First-principles data

bare W(110), reaction AlMe2(OiPr) → AlC4H10O* + CH3* (AlMe2(OiPr) = isopropoxodimethylaluminium) at a full inhibitor layer of bis(dimethylamino)dimethylsilane (bound by SiMe2(NMe2)2 → SiC4H12N* + C2H6N*; 1.3 per nm²), less one molecule per cell,, 1.48 nm² cell | r²SCAN+rVV10 (remark: not checked against measurements) | apparent barrier (transition state vs. separated reactants): -2.67 eV | activation energy Ea referenced to the adsorbed state: 0.07 eV | increase in TS energy caused by the inhibitor, relative to the uninhibited surface, each at its best site: 0.32 eV | reaction energy with the products still adsorbed, referenced to the separated reactants: -3.05 eV
H_O in a-InGaZnO4 (cooling rate 270 K/ps), averaged across sites | r2SCAN (remark: a learned potential made the glass; not checked against measurements; in r2SCAN it would probably ionise first at some sites) | lowest Eb, metal-bound H → OH, single hop, charge +1: 1.27 eV | smallest activation energy for an elementary H jump between metal cations, charge state +1: 1.41 eV
carbon interstitial at the coincident-site interface joining RuAl(110) to the N-terminated TiN(111) face, areal solute density 1/1.64 nm⁻², commensurate 13:21 surface cells, θ = 11.3°, ε(TiN) = 1.7%, -1.2% | r2SCAN (remark: this method missed its lab check; an idealized interface, with no sites tried inside the TiN; the host has moments that may be an artifact) | Rice-Wang change in work of separation per solute atom, solute on the TiN fracture surface (negative if embrittling): -0.22 eV | ΔW_sep (solute on the TiN fracture surface): -0.02 J m⁻²
gas-phase dissociative ionization e⁻ + SnCpCl3 → SnCl3⁺ + Cp + 2 e⁻ | PBE0-D3(BJ)//ωB97X-D3(BJ) (remark: not checked against measurements) | thermodynamic threshold energy at 0 K: 10.83 eV